We ran PBEsol on neutral interstitial H in Bi2Sr3 in R-3c, no. 167 (30-atom cell, Bi-rich) and found that its E_form is 0.72 eV.
When Pd9TaCdMg in I4/mmm, no. 139 is calculated with HSE06, the calculated band gap E_g is 0.00 eV.
We ran PBEsol on Zn-site Nb in stannite ZnCu2GeS4 in I-42m, no. 121 (1 in 5) and found that its substitution energy E_sub is 1.23 eV.
When SnSTe in Imma, no. 74 is calculated with HSE06 (remark: doubtful: it includes the strain energy of another functional's geometry), the formation energy per atom is -0.22 eV atom⁻¹.
We ran r2SCAN-L on Ta3GaN in Cmcm and found that its density of electronic states g(E) within roughly 0.4 eV on either side of the Fermi level is 0.406 states/eV per atom.
When InTlZn3Se6 in R3, no. 146 is calculated with PET-OMat-S+D3(BJ) (machine-learned potential), the elastic tensor component C44 is 15.40 GPa, the highest Γ-point phonon frequency of the simulation cell is 234.0 cm^-1, the formation energy referenced to the R3 phases of Zn3In2Se6 and Zn3Tl2Se6 is 0.795 meV per atom, the Poisson's ratio ν_H in the Hill approximation is 0.287, the longitudinal wave velocity of the polycrystalline aggregate is 3.406 km s⁻¹ and the transverse sound velocity v_t of the polycrystalline aggregate is 1.860 km s⁻¹.
When an isolated sheet of HfSSe in C2/m, no. 12 (1 layer) is calculated with HSE06+D3(BJ), the calculated minimum vertical band gap is 1.556 eV and the harmonic average of the effective mass of holes over crystal directions is 0.206 m_e.
When the (11-20) surface of TiAuAl in P63/mmc (6.6 Å film) is calculated with HSE12s (remark: doubtful: it includes the strain energy of another functional's geometry), the specific surface energy is 1.81 J m-2.
When C substituting for S (site 4 of 5) in 15R-ZnS in R3m (20% C) is calculated with LDA+U (remark: doubtful: the moment doesn't fit the electron count, so bands are partly filled on this k-mesh), the calculated widest DOS gap near the Fermi level E_F is 1.133 eV and the calculated gap between the highest occupied and lowest unoccupied levels is 0.000 eV. As measured, undoped ZnS (phase not stated) has a band gap of 3.54 eV (bulk).
When the (010) surface of Li2S in Pnma (9.4 Å film) is calculated with PBEsol, the electron affinity χ is 1.92 eV.
When Ag3CuSc4O8 in Imm2, no. 44 is calculated with SevenNet-0 (machine-learned potential), the transverse sound velocity v_t of the polycrystalline aggregate is 2.650 km s⁻¹ and the θ_D^el is 369.5 K.
When Se-site S in a sheet of AgScP2Se6 (1 in 18) is calculated with HSE06, the electron affinity χ is 3.66 eV.
When Hf4Cu2YLaN8 in Amm2, no. 38 is calculated with PET-OMAD-S (machine-learned potential), the arithmetic mean of the Voigt and Reuss shear moduli is 112.0 GPa, the Hill-averaged Young's modulus is 282.3 GPa, the highest Γ-point phonon frequency of the simulation cell is 713.7 cm^-1, the formation energy referenced to the Cmcm phases of LaCuHf2N4 and YCuHf2N4 is 2.755 meV per atom, the Poisson's ratio ν_H in the Hill approximation is 0.260 and the longitudinal wave velocity of the polycrystalline aggregate is 5.836 km s⁻¹.
We ran HSE03 on Nb-site Fe in NbTe4 in C2/c, no. 15 (1 in 6) (remark: doubtful: the moment doesn't fit the electron count, so bands are partly filled on this k-mesh) and found that its calculated gap between the highest occupied and lowest unoccupied levels is 0.000 eV, its cell spin magnetic moment is 4.497 μ_B and its largest on-site spin moment is 3.420 μ_B.
When Sc-site Sn (site 2 of 4) in Sc4Sr3O9 in R3, no. 146 (1 in 8) is calculated with PBEsol (remark: doubtful), the cell spin magnetic moment is 0.125 μ_B and the largest on-site spin moment is 0.023 μ_B.
We ran r²SCAN on Si-site Na in pyrite-type SiN2 (1 in 16) and found that its lattice constant a is 4.478 Å, its average of the 6 shortest interatomic distances from the doping site is 2.123 Å and its relative change in volume per atom is 2.610 %.
We ran MACE-MPA-0 (machine-learned potential) on Sn-site Al (site 2 of 2) in Sn3Si5 in P-4m2, no. 115 (1 in 12) and found that its substitution energy E_sub is -0.02 eV.
We ran r²SCAN on Ta2CrZrC4 in C2/m, no. 12 and found that its lattice constant a is 10.51 Å, its lattice parameter b is 3.171 Å, its c is 5.477 Å, its volumetric mass density is 10.22 g/cm3, its mean nearest-neighbour distance is 2.180 Å and its average distance between Cr and its 6 nearest neighbours is 2.229 Å.
We ran r2SCAN+SOC on UCo3 in R-3m and found that its density of electronic states g(E) within roughly 0.4 eV on either side of the Fermi level is 1.525 states/eV per atom.
We ran LDA on Ta4Co3Ru5Al4 in P-43m and found that its density of electronic states g(E) within roughly 0.4 eV on either side of the Fermi level is 0.575 states/eV per atom, its spin polarisation near the Fermi level is 10.36 % and its largest on-site spin moment is 0.423 μ_B.
We ran HSE06 on neutral Cu on the Sc site (next to 2 Cu) in Cu2Sc5 in C2/c, no. 15 (28-atom cell, Cu-rich) (remark: doubtful: it includes the strain energy of another functional's geometry) and found that its E_form is 0.27 eV.
We ran PET-OMat-S (machine-learned potential) on the (110) face of SnNbTiHf in P4mm, no. 99 (7.4 Å film) and found that its specific surface energy is 1.50 J m-2.
We ran HSE06 on Mg-site In in Ga2Au2MgSr in P-3m1, no. 164 (1 in 9) and found that its density of electronic states g(E) within roughly 0.4 eV on either side of the Fermi level is 0.331 states/eV per atom.
We ran TM on P-site B (site 1 of 2) in hexagonal ZrP (1 in 16) and found that its density of electronic states g(E) within roughly 0.4 eV on either side of the Fermi level is 0.321 states/eV per atom.
When TiZrSi2O8 in I-4, no. 82 is calculated with MACE-MPA-0+D3(BJ) (machine-learned potential), the cell volume per atom is 9.5 Å³/atom.
We ran rev-vdW-DF2 on As substituting for Ge in Sn2GeSi2 in C2/m (1 in 6) and found that its density of electronic states g(E) within roughly 0.4 eV on either side of the Fermi level is 0.294 states/eV per atom.
When P substituting for Se (site 2 of 3) in TiMoSe3Te in P3m1 (1 in 12) is calculated with rVV10, the density of electronic states g(E) within roughly 0.4 eV on either side of the Fermi level is 0.481 states/eV per atom.
We ran PBEsol on O-site F (site 1 of 3) in NaH3N2C2O3 in P21/m, no. 11 (1 in 12) and found that its cell spin magnetic moment is 1 μ_B and its largest on-site spin moment is 0.297 μ_B.
We ran PBEsol on the (110) face of AgZrHf in P4/mmm, no. 123 (4.5 Å film) and found that its electron work function is 3.97 eV.
When the (110) face of PdMoTi2 in Fm-3m, no. 225 (8.8 Å film) is calculated with HSE06 (remark: doubtful: it includes the strain energy of another functional's geometry), the specific surface energy is 2.40 J m-2.
When InAgS2 in C2/m, no. 12 is calculated with evGW0@PBEsol, the calculated band gap E_g is 2.07 eV. In the lab, InAgS2 (tetragonal chalcopyrite, I-42d) shows a band gap of 1.87 eV.
We ran HSE06 on YLaO4 in Cm, no. 8 and found that its calculated minimum vertical band gap is 5.587 eV.